Cs4KNiO4 in P21/c / r2SCAN+U (remark: the magnetic order is undecided) / largest atomic moment 1.86 μB / magnetisation 0.00 T
TaNbS₄ in #187 / r2SCAN meta-GGA / contrast of the reflectance between polarisations at 633 nm 7 points
Tl2InGaTe4 in P42/mcm / strained cells' levels (r2SCAN, without spin-orbit coupling) / electrons' deformation potential 1.6 eV
LiZnTiVN₄ in #7 / r2SCAN meta-GGA / energy of formation -0.97 eV per atom
Tb₃ThC₂ in #166 / vdW-DF-cx (remark: 4f moments left out) / net moment 0.00 μB per atom
CaS in F-43m / vdW-DF3-opt2 / density 1.97 g/cm³ [expt.: CaS (rock salt, Fm-3m): density = 2.602 g/cm³ (298 K, X-ray density)]
Rh₂Ir in #166 / DFT (PBEsol) / density 16.06 g/cm³ / states at Fermi level 1.23 per eV per atom
Pd₆PbSn in #123 / r2SCAN meta-GGA / density 12.17 g/cm³ / energy above competing phases 0 meV/atom / cohesive energy 4.24 eV/atom / states at Fermi level 0.19 per eV per atom